Simulation summary

When a two-dimensional structure of antimony(III) sulfide (Sb$_2$S$_3$) is calculated with PBEsol+D3, the VBM depth below vacuum is 5.5 eV.
We ran DFT-r2SCAN on Ni3Sn-type InTi$_3$ (+1% (0001) biaxial strain) and found that its atomic volume is 18 Å^3/atom.